RbTbMo$_2$O$_8$ (rubidium terbium molybdenum oxide) [P-3m1] was studied in r²SCAN, where its energy spacing of the two uppermost valence bands equals 0.00 eV.
Within r²SCAN, TaSrO$_2$N [Pc] is found to have an energy spacing of the two uppermost valence bands of 0.00 eV.
Na2NiH6 [Fm-3m] was studied in r²SCAN, where its energy spacing of the two uppermost valence bands equals 0.00 eV.
Within r2SCAN+rVV10, C$_{10}$H$_8$O$_3$ [P-1] is found to have an energy spacing of the two uppermost valence bands of 0.06 eV.